Computed values

HSE06 gives Pt(C) in cubic carbon (space group Fd-3m) a distance between Pt and its nearest neighbor C in the -1 charge state of 1.86 angstrom, a Pt off-site displacement, q = -1 of 0.00 angstrom, a distance between Pt and its nearest neighbor C in the -2 charge state of 1.86 angstrom and a Pt off-site displacement, q = -2 of 0.12 angstrom.